Simulation summary

Calculations on the (11-20) surface of TiNbC2 (space group R-3m) (7.7 Å film) with rSCAN yield a density of states N(E) averaged over approximately E_F ± 0.2 eV of 0.326 states/eV per atom. With GGA-PBE, we obtain for the (100) surface plane of monoclinic Hf₃NbN₄ (hafnium niobium nitride) (space group C2/m) (15.5 Å slab) a density of states N(E) averaged over approximately E_F ± 0.2 eV of 0.423 states/eV per atom. With GGA-PBEsol, we obtain for the (100) surface plane of monoclinic HfZrTi₄N₆ (hafnium zirconium titanium nitride) (space group C2/m) (9.2 Å slab) a density of states N(E) averaged over approximately E_F ± 0.2 eV of 0.348 states/eV per atom. With GGA-PBEsol, we obtain for δ-TiH2 (space group Fm-3m) a density of states N(E) averaged over approximately E_F ± 0.2 eV of 0.580 states/eV per atom and a mean carrier speed at the Fermi energy of 1.909 10⁵ m/s.